DFT results

At the SCAN level, HfZrZnIn (P4mm) (on the lattice of HfTiZnIn) shows a density of states within about 0.2 eV of the Fermi level of 0.745 states/eV per atom and a mean Fermi velocity of 3.227 10⁵ m/s.

According to r2SCAN, ZrPt2SSe5 (P3m1) (+1.5% uniaxial strain along [0001]) has a density of states within about 0.2 eV of the Fermi level of 0.093 states/eV per atom.

According to optB88-vdW, NbPS (Immm) has a density of states within about 0.2 eV of the Fermi level of 0.655 states/eV per atom.

According to HISS, Ag4Al3 (Immm) (+2% biaxial strain in the (001) plane) has a density of states within about 0.2 eV of the Fermi level of 0.229 states/eV per atom, an energy relative to the unstrained cell of 5.335 meV/atom and a mean in-plane stress, positive in tension of 2.456 GPa.

According to HSE06, ScAgPtZn (F-43m) has a density of states within about 0.2 eV of the Fermi level of 0.405 states/eV per atom, a mean Fermi velocity of 7.995 10⁵ m/s, a shear modulus (Hill average) of 31.78 GPa, a Young's modulus (Hill average) of 87.72 GPa, an elastic constant C11 of 141.0 GPa and an elastic constant C12 of 112.7 GPa.

At the mBEEF level, Zr2Ir3In2 (R-3m) shows a density of states within about 0.2 eV of the Fermi level of 0.287 states/eV per atom.

At the r2SCAN level, CrB-type CaSi (Cmcm) (-2% uniaxial strain along [100]) shows a density of states within about 0.2 eV of the Fermi level of 0.387 states/eV per atom, a mean Fermi velocity of 4.030 10⁵ m/s, a Drude plasma energy (mean over directions) of 2.906 eV, a resistivity times mean free path, ρλ (mean over directions) of 28.91 10⁻¹⁶ Ω m², an energy relative to the unstrained cell of 2.729 meV/atom and a uniaxial stress, positive in tension of -1.849 GPa.

According to WC+SOC, gamma titanium aluminide has a density of states within about 0.2 eV of the Fermi level of 0.919 states/eV per atom and a mean Fermi velocity of 3.658 10⁵ m/s.

At the HSE06 level, InAl3N3Sb (P3m1) shows a density of states within about 0.2 eV of the Fermi level of 0.136 states/eV per atom.

According to AM05, Ir2Cu2Pt (C2/m) has a density of states within about 0.2 eV of the Fermi level of 0.733 states/eV per atom.

According to rVV10, ordered Pt4Sn0.5Ge0.5 (C2/m) has a density of states within about 0.2 eV of the Fermi level of 0.528 states/eV per atom.

At the r2SCAN level, YNiCdSi2 (I-4m2) (on the lattice of YNiZnSi2) shows a density of states within about 0.2 eV of the Fermi level of 0.214 states/eV per atom.

At the r2SCAN level, ZrWS4 (P2/m) shows a density of states within about 0.2 eV of the Fermi level of 0.526 states/eV per atom.

According to HSE06, Y2PdSi (Amm2) has a density of states within about 0.2 eV of the Fermi level of 0.371 states/eV per atom and a mean Fermi velocity of 4.003 10⁵ m/s.

At the HSE06 level, BaLuPd2Ga2 (P-3m1) shows a density of states within about 0.2 eV of the Fermi level of 0.576 states/eV per atom.

According to LDA, Ge4PbC3 (P3m1) has a density of states within about 0.2 eV of the Fermi level of 0.226 states/eV per atom, a shear modulus (Hill average) of 63.31 GPa, a Young's modulus (Hill average) of 159.9 GPa, an elastic constant C11 of 192.8 GPa, an elastic constant C12 of 90.69 GPa and an elastic constant C13 of 39.46 GPa.

At the r2SCAN level, Sc2IrCu (Fm-3m) (+1.6% biaxial strain in the (110) plane) shows a density of states within about 0.2 eV of the Fermi level of 0.560 states/eV per atom, a mean Fermi velocity of 5.044 10⁵ m/s, an energy relative to the unstrained cell of 5.115 meV/atom and a mean in-plane stress, positive in tension of 3.079 GPa.

At the PBEsol+SOC level, Hf2CTe (R-3m) shows a density of states within about 0.2 eV of the Fermi level of 0.346 states/eV per atom and a mean Fermi velocity of 3.566 10⁵ m/s.

At the PBEsol level, Sc3Zn2Al (P-3m1) shows a density of states within about 0.2 eV of the Fermi level of 0.793 states/eV per atom, a shear modulus (Hill average) of 48.11 GPa, a Young's modulus (Hill average) of 120.8 GPa, an elastic constant C11 of 168.2 GPa, an elastic constant C12 of 49.40 GPa and an elastic constant C13 of 28.17 GPa.

At the SCAN level, LuRhAu2 (P4/mmm) (on the lattice of ScRhAu2) shows a density of states within about 0.2 eV of the Fermi level of 0.129 states/eV per atom.

According to GAM, aluminum (P6/mmm) has a density of states within about 0.2 eV of the Fermi level of 0.408 states/eV per atom and a mean Fermi velocity of 13.42 10⁵ m/s.

According to r2SCAN+SOC, Pb3SiGe4 (R3m) has a density of states within about 0.2 eV of the Fermi level of 0.273 states/eV per atom.

According to r2SCAN, PdAg3 (I4/mmm) has a density of states within about 0.2 eV of the Fermi level of 0.260 states/eV per atom, a Drude plasma energy (mean over directions) of 7.431 eV, a Drude plasma energy (in the basal plane) of 7.259 eV, a Drude plasma energy (along c) of 7.762 eV, a resistivity times mean free path, ρλ (mean over directions) of 10.60 10⁻¹⁶ Ω m² and a resistivity times mean free path, ρλ (in the basal plane) of 11.05 10⁻¹⁶ Ω m².

At the r2SCAN level, Mo3As (Pm-3n) (on the lattice of Nb3As) (remark: doubtful) shows a density of states within about 0.2 eV of the Fermi level of 0.758 states/eV per atom.